Formula  Space group  Theory  Result
BaCe3K2O8  R3m  DFT (r2SCAN)  nearest neighbours (Ce–O) 2.20 Å; nearest neighbours (Ba–O) 2.54 Å; nearest neighbours (K–O) 2.61 Å
AgBaF7Fe  Cc  r²SCAN+U  nearest neighbours (Fe–F) 1.89 Å; nearest neighbours (Ag–F) 2.07 Å; nearest neighbours (Ba–F) 2.66 Å
Na3PaTe6U2  C2/m  r²SCAN+rVV10  nearest neighbours (Pa–Te) 3.13 Å; nearest neighbours (U–Te) 3.15 Å; nearest neighbours (Na–Te) 3.19 Å
La4NiS7  C2/m  DFT (r2SCAN)  nearest neighbours (Ni–S) 2.22 Å; nearest neighbours (La–S) 2.74 Å
AsCaGeRu2  I4mm  DFT (r2SCAN)  nearest neighbours (Ru–As) 2.41 Å; nearest neighbours (Ru–Ge) 2.42 Å; nearest neighbours (Ca–Ge) 3.27 Å
C12H13BrO2  C2  r²SCAN+rVV10  nearest neighbours (C–H) 1.08 Å; nearest neighbours (C–O) 1.21 Å; nearest neighbours (C–C) 1.39 Å; nearest neighbours (C–Br) 1.91 Å
AuBa4LiO6  Cmcm  DFT (r2SCAN)  nearest neighbours (Li–O) 1.95 Å; nearest neighbours (Au–O) 1.99 Å; nearest neighbours (Ba–O) 2.61 Å
CrPt2Rh  P4/mmm  DFT (r2SCAN)  nearest neighbours (Cr–Rh) 2.72 Å; nearest neighbours (Pt–Pt) 2.72 Å